Simulation summary

We ran PET-OMAD-S (machine-learned potential) on Ti2GeN (R-3m) and found that its lowest optical phonon at the zone centre (negative if imaginary) is 98.01 cm⁻¹.

When wurtzite GaP (P63mc) (+0.5% biaxial strain in the (11-20) plane) is calculated with r2SCAN, the lowest optical phonon at the zone centre (negative if imaginary) is 82.52 cm⁻¹, the mean electronic relative permittivity is 9.228 and the long-wavelength refractive index (mean over directions) is 3.038. Experiment gives unstrained GaP (F-43m) a refractive index of 3.45 (300 K). Experiment gives unstrained GaP (zincblende, F-43m) an electronic permittivity of 9.11 (300 K, derived from refractive index data).

We ran HSE06 on Cu2HgCl2Br2 (C2) and found that its lowest optical phonon at the zone centre (negative if imaginary) is 33.94 cm⁻¹.

When BaSrMo2O8 (Pm) (-0.8% biaxial strain in the (100) plane) is calculated with HSE06, the lowest optical phonon at the zone centre (negative if imaginary) is 42.85 cm⁻¹.

We ran PET-OMAD-S+D3(BJ) (machine-learned potential) on ZrCl4 (I-42m) and found that its lowest optical phonon at the zone centre (negative if imaginary) is 71.54 cm⁻¹.

We ran HSE06 on Al3B2As5 (R3m) ((10-10) biaxial strain, ε_∥ = +2.4%, ε_⊥ = 0) and found that its lowest optical phonon at the zone centre (negative if imaginary) is 58.62 cm⁻¹.

When Li4OBr2 (I4/mmm) is calculated with LDA, the lowest optical phonon at the zone centre (negative if imaginary) is 92.34 cm⁻¹, the mean electronic relative permittivity is 3.665, the long-wavelength refractive index (mean over directions) is 1.914 and the birefringence (extraordinary less ordinary index) is 0.003.

We ran MACE-MPA-0 (machine-learned potential) on PdIrBaO6 (P312) (-2.4% biaxial strain parallel to (0001)) and found that its lowest optical phonon at the zone centre (negative if imaginary) is 82.94 cm⁻¹.

When ordered HfS1.5Te0.5 (P3m1) is calculated with rVV10, the lowest optical phonon at the zone centre (negative if imaginary) is 21.40 cm⁻¹.

We ran MACE-MPA-0 (machine-learned potential) on zircon-type ScVO4 (I41/amd) (at 2 GPa) and found that its lowest optical phonon at the zone centre (negative if imaginary) is 117.0 cm⁻¹.

We ran r2SCAN on ordered LiTlS0.5Te1.5 (C2) and found that its lowest optical phonon at the zone centre (negative if imaginary) is 39.46 cm⁻¹.

We ran PBEsol on Mg2SiO4 (P-3m1) and found that its lowest optical phonon at the zone centre (negative if imaginary) is 145.4 cm⁻¹, its mean electronic relative permittivity is 2.896, its long-wavelength refractive index (mean over directions) is 1.702 and its birefringence (extraordinary less ordinary index) is 0.027. In experiments on Mg2SiO4 (forsterite), the refractive index is 1.67 (at 589 nm, single value for birefringent crystal). In experiments on Mg2SiO4 (forsterite, Pnma), the size of the birefringence is 0.035 (at 589 nm).

We ran SevenNet-l3i5 (machine-learned potential) on ordered InSb0.75P0.25 (Cm) (under uniaxial strain of +2% in the [001] direction) and found that its lowest optical phonon at the zone centre (negative if imaginary) is 33.00 cm⁻¹.

We ran PBEsol on BiMgCaH (P4/nmm) and found that its lowest optical phonon at the zone centre (negative if imaginary) is 64.50 cm⁻¹.

We ran LDA on hcp Ag (P6_3/mmc) (+1% biaxial strain parallel to (11-20)) and found that its lowest optical phonon at the zone centre (negative if imaginary) is 69.39 cm⁻¹.

We ran HSE06 on LaBrClI (Pm) (under +2.25% shear between [100] and [010]) and found that its lowest optical phonon at the zone centre (negative if imaginary) is 58.22 cm⁻¹.

We ran r2SCAN on cubic ZrBaO3 (Pm-3m) (under +1.5% shear between [110] and [001]) and found that its lowest optical phonon at the zone centre (negative if imaginary) is 98.25 cm⁻¹, its mean electronic relative permittivity is 4.484 and its long-wavelength refractive index (mean over directions) is 2.118. As measured, unstrained ZrBaO3 (Pm-3m) has an electronic permittivity of 4.

When RhMn2B2 (Cmmm) (under +4.5% shear between [010] and [001]) is calculated with SevenNet-0 (machine-learned potential), the lowest optical phonon at the zone centre (negative if imaginary) is 75.60 cm⁻¹.

We ran PBEsol on W3FeV4 (Im-3m) (under +5.4% shear between [110] and [001]) and found that its lowest optical phonon at the zone centre (negative if imaginary) is 136.1 cm⁻¹.

We ran r2SCAN on ordered In0.25Al0.75Sb0.25As0.75 (P3m1) ((10-10) biaxial strain, ε_∥ = +3%, ε_⊥ = 0) and found that its lowest optical phonon at the zone centre (negative if imaginary) is 43.60 cm⁻¹.

When ordered Sn2ZnS1.5Se1.5 (P3m1) (in the Hg4Zn2S3Se3 lattice) is calculated with PBEsol, the lowest optical phonon at the zone centre (negative if imaginary) is -57.60 cm⁻¹.

We ran PBEsol on HfGeO4 (Cmmm) ((001) biaxial strain, ε_∥ = +3%, ε_⊥ = 0) and found that its lowest optical phonon at the zone centre (negative if imaginary) is 137.9 cm⁻¹.

We ran r2SCAN on 4H-ZnS (P63mc) (+2.25% shear strain between [1-100] and [11-20]) and found that its lowest optical phonon at the zone centre (negative if imaginary) is 56.36 cm⁻¹, its mean electronic relative permittivity is 5.412 and its long-wavelength refractive index (mean over directions) is 2.326. In experiments on unstrained ZnS (phase not stated), the electronic permittivity is 5.1 (square of refractive index) and the refractive index is 2.3 (approximate).

When ZrRu4Zn2Ge (P4/mmm) is calculated with PET-OMat-S (machine-learned potential), the lowest optical phonon at the zone centre (negative if imaginary) is 88.48 cm⁻¹.